LAK on r²SCAN geometries run on InGaZnO4 in a low-density amorphous state at 5.53 g/cm³, Ga atom (bonded to 4 O; 3.72 Å from the defect) at interstitial H (charge -1; as a hydroxyl; nearest metals Ga at 2.4 Å, Zn at 2.5 Å, Zn at 2.5 Å, Zn at 2.9 Å and Ga at 3.1 Å) (remark: such values missed their lab check; a learned potential made the glass; it may ionize in a larger cell; metals trap two of the electrons, and in HSE06 such forms are almost never as stable as charge +1; includes a lasting rearrangement of the glass) finished: ⁷¹Ga NMR quadrupolar coupling parameter C_Q = 15.7 MHz